{"formula": "F on N's site with added H near the interface of Al2O3 on GaN(0001)", "case": "0.4 Å inside GaN from interface 1, Al2O3/GaN on the (0001) Ga face", "xc": "HISS", "remark": "one site in one model; includes a wider rearrangement of the stack; not checked against measurements", "Eb(H) at constant q = 0 (vs. free H atom, Eb > 0 means bound) [eV]": 1.19, "Eb(H) at constant q = -1 (vs. free H atom, Eb > 0 means bound) [eV]": 2.48, "Eb vs. free H atom (EF = Ec of GaN, > 0 if bound) [eV]": 1.95}
{"formula": "substitutional C on an O site with added H near the amorphous HfO2/amorphous InGaZnO4 interface", "case": "at a depth of 3.7 Å in amorphous InGaZnO4 from interface 2", "xc": "HISS", "remark": "one site in one model; includes a wider rearrangement of the stack; an unsure charge correction; not checked against measurements", "Eb(H) at constant q = +4 (vs. free H atom, Eb > 0 means bound) [eV]": -0.86}